Calculated properties

crystal, system, functional, remark, Gibbs energy change under standard-state conditions at 25 °C [kJ mol⁻¹]
"aqueous conversion of [Co(C6H18N4)(H2O)2]²⁺ (octahedral, quartet, ligand bound by 4 amine N) to [Co(C6H18N4)(H2O)]²⁺ (trigonal bipyramidal, quartet, ligand bound by 4 amine N)", "balanced by liquid water; ligand, in any protonation state: triethylenetetramine", PBE0-D3(BJ)/SMD//B3LYP-D4 with no outer waters, not checked against measurements, -2.2
"aqueous conversion of [Hf(HPO4)(OH)(H2O)4]⁺ (pentagonal bipyramidal, singlet, ligand bound by 2 phosphoryl O, protonated at phosphoryl O) to [Hf(H2PO4)(OH)2(H2O)4]⁺ (pentagonal bipyramidal, singlet, ligand bound by 1 phosphoryl O, protonated at phosphoryl O ×2)", "balanced by liquid water; ligand, in any protonation state: phosphate", LC-ωPBE-D3(BJ)/SMD//B3LYP-D4 with no outer waters, not checked against measurements, 18.1
"the aqueous conversion of [RuO3(C2H5NO2)(H2O)] (trigonal bipyramidal, triplet, ligand bound by 1 amine N, protonated at carboxyl O) to [RuO2(C2H5NO2)(OH)2] (trigonal bipyramidal, singlet, ligand bound by 1 carboxyl O, protonated at amine N)", "balanced by liquid water; ligand, in any protonation state: glycinate", ωB97M-V/SMD//B3LYP-D4 with 12 explicit outer waters and a learned potential's vibrations, not checked against measurements; unsure by about 10 kJ/mol, 20.0
"the aqueous conversion of [Ce(CH3O3S)(H2O)8]²⁺ (tricapped trigonal prismatic, doublet, ligand bound by 1 sulfuryl O) to [Ce(CH3O3S)(H2O)7]²⁺ (square antiprismatic, doublet, ligand bound by 1 sulfuryl O)", "balanced by liquid water; ligand, in any protonation state: methanesulfonate", r2SCAN-D4/SMD//B3LYP-D4 with no outer waters, "not checked against measurements; Ce's f orbital was held fixed, which can move it by several kJ/mol", 0.3
"aqueous conversion of [Ru(NH3)4(H2O)2]⁴⁺ (octahedral, triplet) to [Ru(NH3)4(H2O)3]⁴⁺ (capped trigonal prismatic, singlet)", balanced by liquid water, PBE0-D3(BJ)/SMD//B3LYP-D4 with no outer waters, not checked against measurements, 31.4
"aqueous conversion of [Sr(SO4)(OH)(H2O)5]⁻ (capped trigonal prismatic, singlet, ligand bound by 1 sulfuryl O) to [Sr(SO4)(OH)(H2O)4]⁻ (capped trigonal prismatic, singlet, ligand bound by 2 sulfuryl O)", "balanced by liquid water; ligand, in any protonation state: sulfate", r2SCAN-D4/SMD//B3LYP-D4 with no outer waters, not checked against measurements, 0.4
"aqueous conversion of [V(C2H4O2)(OH)(H2O)4]²⁺ (octahedral, triplet, ligand bound by 1 carboxyl O, protonated at carboxyl O) to [V(C2H3O2)(H2O)5]²⁺ (capped trigonal prismatic, triplet, ligand bound by 2 carboxyl O)", "balanced by liquid water; ligand, in any protonation state: acetate", ωB97M-V/SMD//B3LYP-D4 with no outer waters, not checked against measurements, 5.0
"aqueous conversion of [Ce(C4H5O6)(H2O)6]³⁺ (dodecahedral, singlet, ligand bound by 1 alcohol O and 1 carboxyl O, protonated at alcohol O and carboxyl O ×2) to [Ce(C4H5O6)(H2O)7]³⁺ (tricapped trigonal prismatic, singlet, ligand bound by 1 alcohol O and 1 carboxyl O, protonated at alcohol O and carboxyl O ×2)", "balanced by liquid water; ligand, in any protonation state: L-tartrate", PBE0-D3(BJ)/SMD//B3LYP-D4 with no outer waters, not checked against measurements, 8.5